Simulation summary

With r2SCAN, we obtain for Al8Si in I4/mmm, tetragonal a D_calc of 2.88 g/cc, a formation energy with respect to competing phases of 64 meV/atom, a cohesive energy (E_coh) of 3.65 eV per atom and a DOS at the Fermi level of 0.38 per eV per atom.
With HSEsol, we obtain for beta-lead(II) oxide in Pbcm, orthorhombic a total magnetic moment per atom of 0.00 μB/atom.
Calculations on orthorhombic CaGe2O5 with r²SCANh yield a total magnetic moment per atom of 0.00 μB/atom.
With the study of adsorption in HSE06+D4 (starting from r²SCAN's structures), we obtain for the (001) facet of CaAuTlIn in Pmma, orthorhombic a H* adsorption energy ΔE_ads (hybrid DFT, HSE06+D4) of 0.25 eV, a HSE06-D4 adsorption energy of CO of -0.58 eV and a HSE06-D4 adsorption energy of H relative to that of CO of 0.83 eV.